First-principles data

compound & case & functional & remark & shortest bond from adsorbate Hf to surface W [Å] \\
\hline
CpHf(NMe2)3/W(110), bare surface & coverage 0.88 × 10¹⁴ cm⁻², molecular state & rev-vdW-DF2 & partly dissociated, with a bond stretched by over 18% & 3.03 \\